Relaxed structures from a DFT study of these cases:
- Mo(CO)6 adsorbed on a full inhibitor layer of 1-hexyne (bound by BuCCH → C6H9* + ½ H2; 5.6 per nm²) on bare TiN(100)
- the reaction Mo(CO)6 → Mo(CO)5* + CO* at a full inhibitor layer of 1-hexyne (bound by BuCCH → C6H9* + ½ H2; 5.6 per nm²) on bare TiN(100)
- Mo(CO)6 adsorbed on a full inhibitor layer of 1-hexyne (bound by BuCCH → C6H9* + ½ H2; 5.6 per nm²), less one molecule per cell, on bare TiN(100)
- the reaction Mo(CO)6 → Mo(CO)5* + CO* at a full inhibitor layer of 1-hexyne (bound by BuCCH → C6H9* + ½ H2; 5.6 per nm²), less one molecule per cell, on bare TiN(100)

They can include metastable forms and reference structures, such as a clean host or a free molecule. Learned potentials proposed many of the starting structures, and made any amorphous part.

A slab (C66H90MoN80O6Ti80), relaxed in r2SCAN+rVV10 with the first 80 atoms held:
323
Lattice="13.3585 0 0 0 13.3585 0 0 0 32.5" pbc="T T F"
N 0 0 6
N 6.679 0 6
Ti 4.676 0.668 6
Ti 11.355 0.668 6
N 2.672 1.336 6
N 9.351 1.336 6
Ti 0.668 2.004 6
Ti 7.347 2.004 6
N 5.343 2.672 6
N 12.023 2.672 6
Ti 3.34 3.34 6
Ti 10.019 3.34 6
N 1.336 4.008 6
N 8.015 4.008 6
Ti 6.011 4.676 6
Ti 12.691 4.676 6
N 4.008 5.343 6
N 10.687 5.343 6
Ti 2.004 6.011 6
Ti 8.683 6.011 6
N 0 6.679 6
N 6.679 6.679 6
Ti 4.676 7.347 6
Ti 11.355 7.347 6
N 2.672 8.015 6
N 9.351 8.015 6
Ti 0.668 8.683 6
Ti 7.347 8.683 6
N 5.343 9.351 6
N 12.023 9.351 6
Ti 3.34 10.019 6
Ti 10.019 10.019 6
N 1.336 10.687 6
N 8.015 10.687 6
Ti 6.011 11.355 6
Ti 12.691 11.355 6
N 4.008 12.023 6
N 10.687 12.023 6
Ti 2.004 12.691 6
Ti 8.683 12.691 6
Ti 0 0 8.112
Ti 6.679 0 8.112
N 4.676 0.668 8.112
N 11.355 0.668 8.112
Ti 2.672 1.336 8.112
Ti 9.351 1.336 8.112
N 0.668 2.004 8.112
N 7.347 2.004 8.112
Ti 5.343 2.672 8.112
Ti 12.023 2.672 8.112
N 3.34 3.34 8.112
N 10.019 3.34 8.112
Ti 1.336 4.008 8.112
Ti 8.015 4.008 8.112
N 6.011 4.676 8.112
N 12.691 4.676 8.112
Ti 4.008 5.343 8.112
Ti 10.687 5.343 8.112
N 2.004 6.011 8.112
N 8.683 6.011 8.112
Ti 0 6.679 8.112
Ti 6.679 6.679 8.112
N 4.676 7.347 8.112
N 11.355 7.347 8.112
Ti 2.672 8.015 8.112
Ti 9.351 8.015 8.112
N 0.668 8.683 8.112
N 7.347 8.683 8.112
Ti 5.343 9.351 8.112
Ti 12.023 9.351 8.112
N 3.34 10.019 8.112
N 10.019 10.019 8.112
Ti 1.336 10.687 8.112
Ti 8.015 10.687 8.112
N 6.011 11.355 8.112
N 12.691 11.355 8.112
Ti 4.008 12.023 8.112
Ti 10.687 12.023 8.112
N 2.004 12.691 8.112
N 8.683 12.691 8.112
N 6.678 0.001 10.248
Ti 4.675 0.671 10.235
Ti 11.352 0.667 10.233
N 2.67 1.336 10.249
Ti 0.669 2.006 10.234
Ti 7.343 2.003 10.233
N 12.022 2.671 10.248
Ti 3.336 3.339 10.234
Ti 10.019 3.341 10.232
N 8.015 4.007 10.247
Ti 6.013 4.678 10.232
Ti 12.688 4.674 10.231
N 4.008 5.343 10.249
N 10.685 5.346 10.25
Ti 2.007 6.014 10.232
Ti 8.68 6.012 10.23
N 0.002 6.678 10.249
Ti 4.673 7.348 10.232
Ti 11.358 7.349 10.23
N 9.353 8.015 10.247
Ti 0.667 8.684 10.232
Ti 7.35 8.686 10.23
N 5.345 9.351 10.249
Ti 3.342 10.022 10.232
Ti 10.019 10.021 10.231
Ti 6.01 11.357 10.233
Ti 12.692 11.357 10.236
N 10.687 12.022 10.248
Ti 2.001 12.69 10.235
Ti 8.682 12.694 10.234
N 13.357 0.002 10.252
N 9.349 1.338 10.251
N 5.341 2.675 10.252
N 1.334 4.01 10.252
N 6.678 6.683 10.251
N 2.671 8.019 10.251
N 12.023 9.353 10.251
N 1.336 10.687 10.253
N 8.015 10.69 10.251
N 4.007 12.026 10.251
Ti 13.355 0.006 12.258
N 4.678 0.676 12.316
N 11.343 0.657 12.307
Ti 9.347 1.341 12.257
N 0.675 2.01 12.314
N 7.335 1.995 12.312
Ti 5.339 2.68 12.258
N 3.327 3.33 12.311
N 10.03 3.345 12.308
Ti 1.331 4.016 12.26
N 6.027 4.681 12.306
N 12.675 4.661 12.303
Ti 10.684 5.351 12.254
N 2.025 6.015 12.304
N 8.672 6.004 12.308
Ti 6.677 6.688 12.257
N 4.664 7.337 12.309
N 11.376 7.348 12.308
Ti 2.671 8.023 12.258
N 0.656 8.667 12.31
N 7.369 8.687 12.302
Ti 12.024 9.35 12.256
N 3.362 10.022 12.308
N 10.012 10.009 12.311
Ti 8.014 10.693 12.256
N 6.003 11.345 12.314
N 12.7 11.357 12.337
Ti 4.007 12.028 12.257
N 1.993 12.678 12.314
N 8.683 12.698 12.318
Ti 6.673 0.016 12.515
Ti 2.665 1.352 12.513
Ti 12.015 2.687 12.506
Ti 8.01 4.027 12.503
Ti 4.004 5.36 12.506
Ti 13.357 6.689 12.503
Ti 9.346 8.033 12.499
Ti 5.341 9.365 12.504
Ti 1.333 10.699 12.513
Ti 10.683 12.031 12.503
C 12.075 2.397 14.547
C 8.122 3.759 14.541
C 4.154 5.047 14.54
C 0.179 6.299 14.525
C 9.512 7.747 14.531
C 5.534 9.031 14.532
C 1.523 10.339 14.536
C 10.642 11.822 14.549
C 2.686 1.091 14.557
C 6.662 13.14 14.561
C 12.253 1.696 15.541
C 8.371 3.069 15.526
C 4.44 4.348 15.51
C 0.484 5.565 15.463
C 9.852 7.043 15.48
C 5.886 8.329 15.478
C 1.837 9.615 15.479
C 2.803 0.425 15.583
C 6.721 12.522 15.622
C 10.6 11.398 15.7
H 1.447 3.853 16.147
H 10.861 5.355 16.139
H 2.773 7.882 16.14
H 5.373 2.643 16.238
H 6.945 6.676 16.153
H 9.257 1.356 16.287
H 13.103 13.335 16.311
C 0.823 4.665 16.548
H 3.593 12.081 16.453
C 8.652 2.2 16.649
C 4.756 3.47 16.618
C 10.241 6.16 16.558
C 6.288 7.456 16.562
C 2.195 8.717 16.56
H 7.478 10.865 16.599
C 12.474 0.805 16.662
C 2.966 12.934 16.745
C 6.83 11.721 16.825
H 11.518 0.345 16.946
H 13.261 4.178 16.896
H 9.343 5.666 16.949
H 5.401 6.928 16.932
H 7.71 1.756 16.995
H 3.828 3.002 16.97
H 1.277 8.267 16.961
H 1.996 12.496 17.015
H 12.367 9.684 17.063
H 9.936 10.024 17.118
C 10.588 10.907 17.062
H 5.85 11.286 17.063
H 11.942 7.244 17.308
H 7.939 8.586 17.35
H 3.929 9.763 17.288
H 6.444 4.522 17.443
H 2.511 5.706 17.381
H 12.667 11.369 17.422
H 10.339 3.251 17.474
H 0.742 1.854 17.598
C 11.974 10.545 17.613
H 4.565 0.668 17.678
C 1.543 5.33 17.726
C 11.001 6.841 17.7
C 7 8.161 17.722
C 2.992 9.368 17.696
H 10.135 11.663 17.72
C 9.37 2.878 17.82
C 5.476 4.145 17.791
H 8.353 12.893 17.788
C 13.124 1.453 17.887
C 3.586 0.27 17.962
C 7.381 12.464 18.046
H 8.792 3.752 18.14
H 4.898 5.018 18.115
H 0.967 6.202 18.052
H 10.417 7.693 18.064
H 6.387 9 18.067
H 2.429 10.22 18.087
H 2.97 1.132 18.243
H 12.518 2.307 18.211
H 6.726 13.31 18.286
H 3.911 7.572 18.438
H 11.83 5.011 18.451
H 7.864 6.364 18.523
H 6.236 2.321 18.63
H 2.291 3.497 18.556
H 10.133 1.06 18.671
H 0.536 12.983 18.697
C 11.272 5.871 18.841
C 3.282 8.384 18.821
H 4.331 11.822 18.845
C 1.73 4.376 18.897
C 7.274 7.215 18.883
C 13.282 0.468 19.036
C 9.553 1.932 18.998
C 5.666 3.196 18.966
H 8.118 10.681 18.987
H 2.346 7.91 19.136
C 11.909 10.256 19.106
C 3.731 12.687 19.149
H 0.75 3.999 19.214
H 10.32 5.469 19.208
H 6.325 6.794 19.234
H 0.386 9.108 19.203
H 12.302 0.045 19.289
H 8.574 1.544 19.299
H 4.688 2.813 19.279
H 11.226 9.418 19.283
C 7.517 11.556 19.26
H 2.746 12.286 19.417
H 6.528 11.17 19.534
H 0.581 10.808 19.623
H 11.462 11.116 19.62
H 12.99 6.913 19.667
H 8.952 8.304 19.732
C 13.269 9.949 19.713
H 3.423 5.39 19.802
H 4.894 9.501 19.756
H 11.202 2.993 19.932
H 7.344 4.233 19.876
H 1.528 1.519 20.048
C 12.038 6.49 19.997
C 7.995 7.881 20.048
C 3.947 9.027 20.03
H 5.349 0.391 20.127
C 2.439 5.007 20.086
C 10.226 2.58 20.198
C 6.365 3.836 20.157
H 9.173 12.556 20.243
C 0.551 1.086 20.277
C 4.363 13.344 20.367
H 1.866 5.846 20.487
H 11.466 7.301 20.459
H 7.4 8.697 20.466
H 3.306 9.8 20.462
C 8.147 12.246 20.462
H 9.621 3.401 20.59
H 5.778 4.667 20.557
H 3.75 0.812 20.734
H 13.283 1.886 20.679
H 7.586 13.14 20.747
H 12.257 5.75 20.771
H 4.156 8.291 20.809
H 13.194 9.696 20.773
H 2.584 4.285 20.894
H 8.194 7.166 20.85
H 10.376 1.862 21.008
H 6.517 3.116 20.964
H 0.692 0.344 21.067
H 4.487 12.631 21.186
H 8.182 11.583 21.328
O 10.243 9.879 21.901
O 9.842 5.43 22.413
O 0.695 7.461 22.472
C 10.622 9.122 22.667
C 10.382 6.256 22.987
C 13.053 7.55 23.016
Mo 11.288 7.761 24.054
C 9.554 8.008 25.124
C 12.146 9.281 25.138
C 11.952 6.392 25.438
O 8.594 8.15 25.724
O 12.615 10.126 25.744
O 12.321 5.628 26.2

A slab (C66H90MoN80O6Ti80), relaxed in r2SCAN+rVV10 with the first 80 atoms held:
323
Lattice="13.3585 0 0 0 13.3585 0 0 0 32.5" pbc="T T F"
N 0 0 6
N 6.679 0 6
Ti 4.676 0.668 6
Ti 11.355 0.668 6
N 2.672 1.336 6
N 9.351 1.336 6
Ti 0.668 2.004 6
Ti 7.347 2.004 6
N 5.343 2.672 6
N 12.023 2.672 6
Ti 3.34 3.34 6
Ti 10.019 3.34 6
N 1.336 4.008 6
N 8.015 4.008 6
Ti 6.011 4.676 6
Ti 12.691 4.676 6
N 4.008 5.343 6
N 10.687 5.343 6
Ti 2.004 6.011 6
Ti 8.683 6.011 6
N 0 6.679 6
N 6.679 6.679 6
Ti 4.676 7.347 6
Ti 11.355 7.347 6
N 2.672 8.015 6
N 9.351 8.015 6
Ti 0.668 8.683 6
Ti 7.347 8.683 6
N 5.343 9.351 6
N 12.023 9.351 6
Ti 3.34 10.019 6
Ti 10.019 10.019 6
N 1.336 10.687 6
N 8.015 10.687 6
Ti 6.011 11.355 6
Ti 12.691 11.355 6
N 4.008 12.023 6
N 10.687 12.023 6
Ti 2.004 12.691 6
Ti 8.683 12.691 6
Ti 0 0 8.112
Ti 6.679 0 8.112
N 4.676 0.668 8.112
N 11.355 0.668 8.112
Ti 2.672 1.336 8.112
Ti 9.351 1.336 8.112
N 0.668 2.004 8.112
N 7.347 2.004 8.112
Ti 5.343 2.672 8.112
Ti 12.023 2.672 8.112
N 3.34 3.34 8.112
N 10.019 3.34 8.112
Ti 1.336 4.008 8.112
Ti 8.015 4.008 8.112
N 6.011 4.676 8.112
N 12.691 4.676 8.112
Ti 4.008 5.343 8.112
Ti 10.687 5.343 8.112
N 2.004 6.011 8.112
N 8.683 6.011 8.112
Ti 0 6.679 8.112
Ti 6.679 6.679 8.112
N 4.676 7.347 8.112
N 11.355 7.347 8.112
Ti 2.672 8.015 8.112
Ti 9.351 8.015 8.112
N 0.668 8.683 8.112
N 7.347 8.683 8.112
Ti 5.343 9.351 8.112
Ti 12.023 9.351 8.112
N 3.34 10.019 8.112
N 10.019 10.019 8.112
Ti 1.336 10.687 8.112
Ti 8.015 10.687 8.112
N 6.011 11.355 8.112
N 12.691 11.355 8.112
Ti 4.008 12.023 8.112
Ti 10.687 12.023 8.112
N 2.004 12.691 8.112
N 8.683 12.691 8.112
N 6.678 0.002 10.248
Ti 4.674 0.672 10.235
Ti 11.353 0.667 10.234
N 2.67 1.336 10.249
Ti 0.668 2.006 10.235
Ti 7.344 2.004 10.234
N 12.021 2.671 10.247
Ti 3.335 3.339 10.234
Ti 10.019 3.342 10.233
N 8.014 4.008 10.247
Ti 6.012 4.679 10.232
Ti 12.688 4.674 10.231
N 4.008 5.343 10.247
N 10.685 5.346 10.25
Ti 2.006 6.014 10.231
Ti 8.68 6.012 10.231
N 0.001 6.678 10.247
Ti 4.672 7.348 10.231
Ti 11.357 7.349 10.229
N 9.354 8.016 10.246
Ti 0.666 8.684 10.23
Ti 7.351 8.686 10.229
N 5.346 9.352 10.249
Ti 3.342 10.023 10.231
Ti 10.019 10.021 10.231
Ti 6.011 11.358 10.233
Ti 12.691 11.358 10.236
N 10.687 12.023 10.248
Ti 2.001 12.692 10.235
Ti 8.683 12.695 10.235
N -0.001 0.003 10.252
N 9.349 1.339 10.252
N 5.341 2.676 10.251
N 1.334 4.011 10.251
N 6.678 6.684 10.251
N 2.671 8.019 10.25
N 12.023 9.354 10.251
N 1.336 10.687 10.252
N 8.015 10.691 10.25
N 4.007 12.027 10.251
Ti 13.355 0.006 12.26
N 4.675 0.678 12.319
N 11.345 0.658 12.309
Ti 9.348 1.342 12.257
N 0.671 2.011 12.319
N 7.337 1.997 12.314
Ti 5.339 2.68 12.257
N 3.327 3.33 12.313
N 10.026 3.346 12.314
Ti 1.332 4.015 12.259
N 6.022 4.683 12.309
N 12.676 4.662 12.305
Ti 10.684 5.351 12.255
N 2.021 6.016 12.305
N 8.672 6.006 12.31
Ti 6.676 6.69 12.258
N 4.662 7.337 12.306
N 11.376 7.349 12.304
Ti 2.669 8.025 12.257
N 0.655 8.668 12.306
N 7.373 8.687 12.299
Ti 12.024 9.351 12.255
N 3.365 10.022 12.305
N 10.013 10.01 12.313
Ti 8.015 10.693 12.255
N 6.004 11.345 12.316
N 12.701 11.358 12.338
Ti 4.009 12.027 12.257
N 1.995 12.678 12.315
N 8.682 12.699 12.323
Ti 6.675 0.017 12.514
Ti 2.667 1.35 12.517
Ti 12.017 2.687 12.511
Ti 8.009 4.028 12.505
Ti 4.003 5.362 12.506
Ti 13.357 6.691 12.502
Ti 9.348 8.032 12.502
Ti 5.34 9.365 12.497
Ti 1.332 10.701 12.505
Ti 10.684 12.03 12.506
C 8.073 3.791 14.547
C 4.111 5.072 14.545
C 0.152 6.334 14.529
C 9.538 7.746 14.532
C 5.553 9 14.519
C 1.534 10.328 14.524
C 2.642 1.099 14.563
C 12.029 2.417 14.554
C 10.649 11.834 14.554
C 6.628 13.162 14.56
C 5.928 8.281 15.444
C 1.869 9.585 15.445
C 4.34 4.382 15.535
C 0.427 5.612 15.485
C 9.888 7.054 15.485
C 2.663 0.47 15.618
C 12.104 1.757 15.588
C 8.24 3.132 15.569
C 6.617 12.565 15.634
C 10.615 11.443 15.717
H 7.046 6.657 16.103
H 2.836 7.852 16.064
H 1.363 3.904 16.208
H 10.946 5.406 16.171
H 5.204 2.663 16.312
H 9.002 1.401 16.412
C 6.353 7.403 16.515
C 2.255 8.675 16.503
H 3.205 12.064 16.548
H 12.722 13.349 16.465
C 0.728 4.718 16.585
C 10.271 6.176 16.57
H 7.178 10.845 16.627
C 8.437 2.289 16.73
C 4.597 3.509 16.663
C 12.207 0.913 16.761
C 2.725 13.014 16.816
H 13.155 4.235 16.905
H 9.377 5.637 16.909
H 5.482 6.837 16.865
H 1.35 8.21 16.914
C 6.654 11.783 16.853
H 3.647 3.068 16.989
H 12.32 9.643 16.997
H 11.2 0.597 17.064
H 7.463 1.908 17.061
C 10.631 10.984 17.09
H 5.634 11.487 17.133
H 1.708 12.742 17.13
H 3.993 9.728 17.209
H 9.915 10.158 17.205
H 7.952 8.582 17.336
H 11.89 7.308 17.43
H 12.753 11.298 17.351
H 6.278 4.539 17.529
H 2.38 5.782 17.461
H 10.15 3.287 17.568
C 3.065 9.324 17.63
C 12.013 10.522 17.573
H 4.473 0.59 17.656
H 0.586 1.819 17.651
C 7.02 8.126 17.69
H 8.322 12.826 17.719
C 1.41 5.388 17.782
C 10.941 6.871 17.76
H 10.278 11.787 17.753
C 9.157 2.965 17.9
C 5.294 4.182 17.851
C 3.472 0.297 17.99
C 12.928 1.547 17.953
H 6.374 8.945 18.022
H 2.5 10.169 18.034
C 7.337 12.473 18.038
H 0.812 6.249 18.102
H 10.308 7.701 18.093
H 12.423 2.481 18.223
H 8.612 3.874 18.181
H 4.722 5.067 18.15
H 6.768 0.007 18.321
H 2.96 1.22 18.285
H 4.015 7.536 18.349
H 7.941 6.368 18.513
H 2.164 3.56 18.62
H 11.782 5.063 18.551
H 5.984 2.347 18.726
C 3.379 8.336 18.745
H 9.8 1.132 18.807
C 11.17 5.9 18.91
C 7.3 7.189 18.857
H 8.013 10.64 18.916
H 4.11 11.811 18.881
H 0.11 13.047 18.896
C 5.435 3.243 19.04
C 1.586 4.431 18.952
H 0.418 8.968 19.016
C 9.272 2.045 19.106
H 2.454 7.849 19.07
C 12.01 10.218 19.065
C 12.967 0.626 19.165
H 0.605 4.043 19.246
H 10.209 5.462 19.202
H 6.36 6.723 19.173
C 7.482 11.543 19.235
C 3.575 12.717 19.185
H 4.442 2.893 19.342
H 11.287 9.421 19.27
H 11.942 0.35 19.442
H 8.27 1.722 19.409
H 0.735 10.639 19.478
H 2.568 12.391 19.476
C 0.024 9.815 19.582
H 11.655 11.1 19.613
H 6.489 11.212 19.56
H 4.97 9.501 19.658
H 8.884 8.368 19.762
H 3.246 5.461 19.9
H 12.794 6.972 19.872
C 4.051 8.984 19.944
H 10.986 3.016 20.016
H 7.13 4.238 19.961
C 7.945 7.885 20.047
H 5.274 0.332 20.12
H 1.348 1.499 20.122
C 11.829 6.529 20.128
H 9.222 12.491 20.117
C 6.134 3.879 20.232
C 2.259 5.069 20.158
C 9.983 2.681 20.291
C 0.309 1.257 20.361
H 3.39 9.725 20.405
C 8.218 12.173 20.409
C 4.273 13.343 20.385
H 1.667 5.903 20.541
H 11.204 7.322 20.548
H 7.29 8.661 20.451
H 5.568 4.737 20.607
H 13.353 9.53 20.637
H 13.176 2.187 20.657
H 9.435 3.553 20.658
H 4.313 8.244 20.704
H 3.715 0.844 20.765
H 7.691 13.055 20.783
H 12.001 5.79 20.914
H 8.166 7.18 20.851
H 2.386 4.352 20.972
H 10.082 1.977 21.121
H 6.246 3.17 21.056
H 0.311 0.59 21.223
H 8.317 11.469 21.236
H 4.38 12.627 21.203
O 1.601 11.806 21.942
O 5.936 10.315 22.312
O 2.336 7.486 22.729
C 2.223 11.24 22.715
C 4.984 10.266 22.94
C 2.693 8.45 23.224
Mo 3.3 10.2 24.117
C 3.88 11.964 24.996
C 1.642 10.152 25.329
C 4.346 9.127 25.525
O 4.199 12.949 25.476
O 0.724 10.128 26.007
O 4.922 8.526 26.305

A slab (C60H81MoN80O6Ti80), relaxed in r2SCAN+rVV10 with the first 80 atoms held:
308
Lattice="13.3585 0 0 0 13.3585 0 0 0 32.5" pbc="T T F"
N 0 0 6
N 6.679 0 6
Ti 4.676 0.668 6
Ti 11.355 0.668 6
N 2.672 1.336 6
N 9.351 1.336 6
Ti 0.668 2.004 6
Ti 7.347 2.004 6
N 5.343 2.672 6
N 12.023 2.672 6
Ti 3.34 3.34 6
Ti 10.019 3.34 6
N 1.336 4.008 6
N 8.015 4.008 6
Ti 6.011 4.676 6
Ti 12.691 4.676 6
N 4.008 5.343 6
N 10.687 5.343 6
Ti 2.004 6.011 6
Ti 8.683 6.011 6
N 0 6.679 6
N 6.679 6.679 6
Ti 4.676 7.347 6
Ti 11.355 7.347 6
N 2.672 8.015 6
N 9.351 8.015 6
Ti 0.668 8.683 6
Ti 7.347 8.683 6
N 5.343 9.351 6
N 12.023 9.351 6
Ti 3.34 10.019 6
Ti 10.019 10.019 6
N 1.336 10.687 6
N 8.015 10.687 6
Ti 6.011 11.355 6
Ti 12.691 11.355 6
N 4.008 12.023 6
N 10.687 12.023 6
Ti 2.004 12.691 6
Ti 8.683 12.691 6
Ti 0 0 8.112
Ti 6.679 0 8.112
N 4.676 0.668 8.112
N 11.355 0.668 8.112
Ti 2.672 1.336 8.112
Ti 9.351 1.336 8.112
N 0.668 2.004 8.112
N 7.347 2.004 8.112
Ti 5.343 2.672 8.112
Ti 12.023 2.672 8.112
N 3.34 3.34 8.112
N 10.019 3.34 8.112
Ti 1.336 4.008 8.112
Ti 8.015 4.008 8.112
N 6.011 4.676 8.112
N 12.691 4.676 8.112
Ti 4.008 5.343 8.112
Ti 10.687 5.343 8.112
N 2.004 6.011 8.112
N 8.683 6.011 8.112
Ti 0 6.679 8.112
Ti 6.679 6.679 8.112
N 4.676 7.347 8.112
N 11.355 7.347 8.112
Ti 2.672 8.015 8.112
Ti 9.351 8.015 8.112
N 0.668 8.683 8.112
N 7.347 8.683 8.112
Ti 5.343 9.351 8.112
Ti 12.023 9.351 8.112
N 3.34 10.019 8.112
N 10.019 10.019 8.112
Ti 1.336 10.687 8.112
Ti 8.015 10.687 8.112
N 6.011 11.355 8.112
N 12.691 11.355 8.112
Ti 4.008 12.023 8.112
Ti 10.687 12.023 8.112
N 2.004 12.691 8.112
N 8.683 12.691 8.112
N 6.682 0.002 10.249
N 13.356 0.002 10.245
Ti 4.684 0.668 10.233
Ti 11.352 0.675 10.23
Ti 0.661 2.008 10.231
Ti 7.343 2.007 10.233
N 12.022 2.675 10.248
Ti 3.336 3.333 10.234
Ti 10.02 3.342 10.231
N 8.016 4.009 10.249
Ti 6.015 4.68 10.232
Ti 12.69 4.682 10.235
Ti 2.013 6.012 10.232
Ti 8.681 6.012 10.232
Ti 4.672 7.343 10.233
Ti 11.351 7.352 10.232
N 2.672 8.017 10.249
N 9.349 8.016 10.247
Ti 0.657 8.65 10.229
Ti 7.341 8.688 10.233
N 12.022 9.353 10.245
Ti 3.373 10.01 10.232
Ti 10.015 10.014 10.229
N 1.336 10.685 10.249
Ti 6.007 11.363 10.233
Ti 12.658 11.367 10.222
N 4.005 12.025 10.25
N 10.679 12.025 10.248
Ti 2.013 12.721 10.221
Ti 8.687 12.694 10.233
N 2.672 1.341 10.251
N 9.348 1.341 10.251
N 5.342 2.676 10.252
N 1.335 4.01 10.253
N 4.009 5.34 10.251
N 10.685 5.346 10.252
N 0 6.674 10.251
N 6.679 6.683 10.253
N 5.348 9.351 10.254
N 8.012 10.691 10.251
Ti 13.351 0.002 12.248
Ti 12.017 9.362 12.25
Ti 1.334 10.682 12.227
N 4.691 0.673 12.309
N 11.343 0.662 12.305
Ti 9.348 1.345 12.256
N 0.682 2.004 12.314
N 7.337 1.999 12.316
Ti 5.339 2.68 12.259
N 3.324 3.321 12.313
N 10.035 3.344 12.313
Ti 1.335 4.011 12.259
N 6.029 4.681 12.31
N 12.678 4.66 12.311
Ti 10.685 5.348 12.257
N 2.022 6.012 12.313
N 8.674 6.007 12.316
Ti 6.678 6.689 12.26
N 4.664 7.332 12.313
N 11.368 7.352 12.306
Ti 2.676 8.014 12.255
N 7.367 8.688 12.307
N 10.009 10.017 12.316
Ti 8.012 10.694 12.256
N 6.001 11.348 12.314
N 12.706 11.355 12.314
Ti 4.002 12.036 12.26
N 1.983 12.669 12.299
N 8.691 12.698 12.315
N 0.666 8.692 12.362
N 3.333 10.027 12.372
Ti 6.676 0.018 12.516
Ti 2.661 1.334 12.492
Ti 12.019 2.687 12.511
Ti 8.01 4.025 12.512
Ti 4.005 5.351 12.507
Ti 13.351 6.7 12.493
Ti 9.344 8.032 12.506
Ti 5.338 9.37 12.508
Ti 10.674 12.036 12.495
C 2.788 0.865 14.523
C 8.159 3.768 14.549
C 4.147 4.979 14.533
C 0.098 6.379 14.53
C 9.493 7.799 14.542
C 5.537 9.042 14.535
C 10.847 11.839 14.55
C 12.156 2.391 14.551
C 6.782 13.117 14.556
H 13.149 9.348 15.04
H 2.038 8.139 15.217
H 0.613 10.905 15.217
H 2.817 9.737 15.339
C 3.03 0.117 15.469
C 12.435 1.725 15.545
C 4.414 4.232 15.472
C 0.423 5.719 15.513
C 5.767 8.344 15.52
C 11.405 11.332 15.519
C 7.062 12.433 15.539
C 8.456 3.124 15.553
C 9.803 7.193 15.564
C 0.127 10.09 15.777
C 2.347 8.931 15.91
H 5.292 2.473 16.152
H 7.83 10.634 16.207
H 3.93 11.738 16.197
H 0.028 0.042 16.283
H 9.366 1.435 16.334
H 1.421 4.063 16.259
H 6.469 6.546 16.28
H 10.707 5.532 16.409
C 12.251 10.668 16.491
C 4.72 3.321 16.556
C 0.835 4.91 16.641
H 3.117 8.512 16.556
C 7.42 11.558 16.636
C 3.33 12.579 16.572
C 12.772 0.869 16.666
C 8.795 2.3 16.695
C 10.183 6.438 16.739
C 6.002 7.468 16.651
C 1.144 9.433 16.694
H 3.783 2.886 16.929
H 2.396 12.139 16.949
H 11.707 9.862 16.994
H 11.853 0.406 17.051
H 7.87 1.887 17.119
H 13.305 4.467 17.109
H 5.034 7.159 17.069
H 9.321 12.463 17.066
H 2.582 6.023 17.223
H 11.984 7.515 17.192
H 0.667 8.599 17.22
H 6.512 11.252 17.172
H 6.486 4.26 17.343
H 9.279 6.092 17.256
H 7.855 8.313 17.342
H 12.573 11.368 17.274
H 5.051 0.231 17.357
H 1.115 1.947 17.419
H 10.551 3.341 17.379
H 1.465 10.145 17.465
C 8.436 12.142 17.624
C 5.5 3.957 17.712
C 1.658 5.664 17.69
C 11.073 7.211 17.718
C 4.082 13.241 17.729
C 0.17 1.553 17.808
C 9.594 3.009 17.795
C 6.874 8.065 17.76
H 4.991 4.871 18.033
H 1.104 6.55 18.017
H 10.557 8.13 18.023
H 3.533 0.771 18.058
H 9.058 3.912 18.109
H 6.433 9.007 18.106
H 8.016 13.034 18.102
H 12.95 2.412 18.164
H 9.217 10.226 18.176
H 6.12 2.081 18.555
H 2.545 3.913 18.567
H 12.011 5.513 18.638
H 7.423 6.15 18.565
H 4.765 11.378 18.554
H 1.01 13.099 18.599
H 10.389 1.219 18.678
C 8.834 11.121 18.681
C 5.643 3.008 18.893
C 1.977 4.791 18.895
C 11.429 6.389 18.948
C 7.026 7.104 18.93
C 4.28 12.296 18.906
C 0.437 0.602 18.966
C 9.829 2.105 18.997
O 3.809 8.842 19.12
H 10.785 11.948 19.124
H 4.643 2.718 19.24
H 7.942 10.8 19.232
H 12.843 0.201 19.332
H 1.041 4.404 19.318
H 6.034 6.87 19.337
H 3.299 11.991 19.293
H 8.863 1.733 19.362
H 10.511 5.995 19.4
H 3.698 5.919 19.583
H 13.12 7.608 19.555
H 7.442 3.875 19.741
H 8.924 7.858 19.658
C 9.877 11.648 19.655
H 6.098 13.204 19.663
H 2.145 1.669 19.774
H 11.527 3.198 19.796
C 2.751 5.535 19.974
C 12.206 7.189 19.985
C 7.921 7.643 20.036
C 5.104 12.924 20.022
C 1.186 1.268 20.113
C 10.564 2.804 20.132
C 6.43 3.602 20.051
H 9.506 12.523 20.195
H 2.173 6.388 20.336
C 3.905 8.945 20.252
H 4.622 0.468 20.406
H 5.948 4.505 20.43
H 11.609 8.025 20.359
H 7.526 8.577 20.44
H 10.154 10.893 20.394
H 0.609 2.102 20.521
H 9.983 3.647 20.514
H 2.977 4.892 20.828
H 12.492 6.574 20.84
H 1.385 0.568 20.925
H 6.516 2.897 20.881
H 8.018 6.932 20.859
H 5.239 12.24 20.86
H 10.754 2.124 20.966
C 5.89 9.986 22.21
O 6.912 10.494 22.201
Mo 4.045 9.083 22.302
C 3.129 10.92 22.262
O 2.607 11.935 22.257
O 5.449 6.213 22.394
C 4.947 7.237 22.35
C 2.196 8.209 22.491
O 1.164 7.741 22.625
C 4.151 9.184 24.348
O 4.209 9.23 25.487
